Simulation summary

| formula | symmetry | method | computed E_gap [eV] |
|---|---|---|---|
| CaLiAs | P-6m2, #187 | HSE06 hybrid DFT | 0.84 |
| CsBrF2 | R-3m | HSE06 hybrid DFT | 4.75 |